Computed values

RbTlSc2Te4 (space group P-6m2) / GAM / calculated smallest direct gap: 1.168 eV
tetrabromomethane phase II, P = 8 GPa / r²SCAN+D3(BJ) / calculated smallest direct gap: 2.537 eV
monoclinic Ta$_4$GaIn$_3$O$_{16}$ (space group C2, #5), keeping the In$_3$GaV$_4$O$_{16}$ lattice / MN15-L / calculated smallest direct gap: 5.132 eV
monoclinic AuCl$_3$ (auric chloride) (space group P2$_1$/c, #14), P = 0.5 GPa / HSE06+D3 / calculated smallest direct gap: 2.640 eV
monoclinic Zn$_2$Cd$_4$S$_3$Te$_3$ (space group Cm, #8), -0.5% equibiaxial strain in (001) / HSE06 hybrid DFT / calculated smallest direct gap: 1.006 eV / energy relative to the unstrained cell: 0.559 meV/atom / mean in-plane stress, positive in tension: -0.483 GPa
Si2H2Cl4 (space group P21/c) / B3PW91 / calculated smallest direct gap: 6.216 eV
rhombohedral NbSc$_2$KO$_6$ (space group R3, #146) / HSE06 hybrid DFT / calculated smallest direct gap: 5.202 eV / median energy of the optical transitions: 9.861 eV
orthorhombic C$_4$H$_9$NS$_3$ (space group P2$_1$2$_1$2$_1$, #19) / HSE06+D3 / calculated smallest direct gap: 2.644 eV / hole mass (harmonic mean over directions): 1.581 m_e
monoclinic Be$_2$Cl$_3$I (space group Cm, #8) / revM11 / calculated smallest direct gap: 10.63 eV
triclinic C$_5$H$_3$ClN$_2$O$_2$ (space group P1, #1), P = 2 GPa / CAM-B3LYP / calculated smallest direct gap: 6.633 eV
C6H8N2O2 (space group P21/c), at 6 GPa / HSE06+D3(BJ) / calculated smallest direct gap: 3.130 eV
trigonal Nb$_2$SrBa$_3$O$_9$ (space group P$\bar{3}$m1, #164), +1.2% [11$\bar{2}$0] uniaxial strain / MS-PBEl / calculated smallest direct gap: 3.303 eV
PbHgSe2 (space group Pnma) / HSE06 hybrid DFT / calculated smallest direct gap: 1.373 eV
La3Cu3Sb4 (space group I-43d), at 4 GPa / HSE06 hybrid DFT / calculated smallest direct gap: 0.647 eV / median energy of the optical transitions: 2.544 eV
triclinic Li$_2$NaCs$_2$Br$_5$ (space group P1, #1), uniaxial [100] strain of +3%, laterally clamped / HSE06 hybrid DFT / calculated smallest direct gap: 5.385 eV
orthorhombic Pb$_6$S$_2$SeTe$_3$ (space group Pmmm, #47), -1.5% equibiaxial strain in (001) / HSE06 hybrid DFT / calculated smallest direct gap: 0.326 eV / energy relative to the unstrained cell: 4.250 meV/atom / mean in-plane stress, positive in tension: -1.482 GPa
monoclinic C$_3$BrN (space group P2$_1$/m, #11), P = 2 GPa / HSE06+D3 / calculated smallest direct gap: 4.587 eV / hole mass (harmonic mean over directions): 1.247 m_e
trigonal SiC (carborundum) (space group P3m1, #156), +2% [1$\bar{1}$00] uniaxial strain / HSE06 hybrid DFT / calculated smallest direct gap: 3.810 eV / median energy of the optical transitions: 8.785 eV / energy relative to the unstrained cell: 6.230 meV/atom / uniaxial stress, positive in tension: 9.772 GPa [measured: unstrained SiC (3C, F-43m): smallest direct gap = 5.8 eV (X5v-X1c critical point transition, assigned with band calculation, reflectivity)]
monoclinic BiAuTe (space group C2/c, #15), keeping the AuSbTe lattice / HSE06 hybrid DFT / calculated smallest direct gap: 0.812 eV
trigonal Cd$_3$Mg$_3$Se$_5$Te (space group P3m1, #156) / HSE06 hybrid DFT / calculated smallest direct gap: 1.373 eV / hole mass (harmonic mean over directions): 0.379 m_e
trigonal SrNaSbCl$_6$ (space group P312, #149) / DD-RSH-CAM / calculated smallest direct gap: 5.398 eV
LuHBrI (space group P-3m1) / HSE06+D3(BJ) / calculated smallest direct gap: 4.246 eV / hole mass (harmonic mean over directions): 1.091 m_e
hexagonal CaS (calcium monosulfide) (space group P6$_3$/mmc, #194) / HSE12s / calculated smallest direct gap: 4.044 eV [measured: CaS (Fm-3m): smallest direct gap = 5.3 eV]
Mg2SnCdSe4 (space group C2/m), on the lattice of Mg2SnZnSe4 / GW (G₀W₀@r²SCAN) / calculated smallest direct gap: 2.366 eV
trigonal Zn$_8$S$_5$Se$_2$Te (space group P3m1, #156) / DFT-LDA (remark: doubtful: the gap is so narrow that the bands may be crossed or inverted) / calculated smallest direct gap: 0.028 eV
orthorhombic indium(III) tungstate / DFT-LDA / calculated smallest direct gap: 4.451 eV
tetragonal GaHg$_2$NaS$_4$ (space group I$\bar{4}$2m, #121), +2.25% (001) biaxial strain, out-of-plane dimension fixed / HSE06 hybrid DFT / calculated smallest direct gap: 1.543 eV / hole mass (harmonic mean over directions): 0.411 m_e / energy relative to the unstrained cell: 7.864 meV/atom / mean in-plane stress, positive in tension: 2.324 GPa
Mg4Sn2S3Te3 (space group P3m1) / HSE06 hybrid DFT / calculated smallest direct gap: 1.183 eV
triclinic C$_7$H$_{10}$O$_5$ (space group P1, #1), P = 1 GPa / revPBE0 / calculated smallest direct gap: 7.473 eV
monoclinic Ag$_2$N$_2$C$_2$SO (space group Pm, #6) / HSE06+D3(BJ) / calculated smallest direct gap: 3.569 eV / hole mass (harmonic mean over directions): 0.763 m_e
trigonal Ga$_3$In$_5$Te$_4$Se$_4$ (space group P3m1, #156), P = 6 GPa / HSE06+D3 / calculated smallest direct gap: 0.893 eV
monoclinic PNO$_2$Br$_6$ (space group C2/m, #12) / HSE06+D3(BJ) / calculated smallest direct gap: 1.192 eV